C2H6Hg [P21/c]
functional: HSE06+D3
theoretical E_g^dir: 5.337 eV

cubic Laves phase Al2La [Fd-3m]
functional: vdW-DF
Poisson's ratio (Voigt–Reuss–Hill average): 0.211
polycrystalline longitudinal elastic wave velocity v_l: 4.983 km s⁻¹
aggregate shear-wave velocity V_S: 3.015 km s⁻¹
Θ_D (elastic): 345.6 K
expt.: Debye temperature = 374 K (cubic Laves)

AgNa2Cl3 [P-3m1]
functional: GGA-PBEsol
elastic stiffness coefficient c13: 26.33 GPa
elastic stiffness coefficient c33: 44.49 GPa
elastic stiffness coefficient c44: 13.33 GPa
Poisson's ratio (Voigt–Reuss–Hill average): 0.338
polycrystalline longitudinal elastic wave velocity v_l: 3.837 km s⁻¹
aggregate shear-wave velocity V_S: 1.896 km s⁻¹

Ni2GeSi [P4/nmm]
functional: GGA-PBEsol
remark: without LO-TO splitting
top zone-centre optical mode: 422 cm^-1

Zn2CdMg2S5 [I-4m2]
functional: WC
mean atomic volume: 22 A^3/atom

InK3H2F4 [C2/m]
functional: GGA-PBEsol
ΔH_f: -1.9 eV/atom

FeGeAl [I4mm]
functional: LDA
mean atomic volume: 13 A^3/atom

PtSnHfSe6 [P3m1]
functional: MS1
orientationally averaged effective hole mass (harmonic average): 0.931 m₀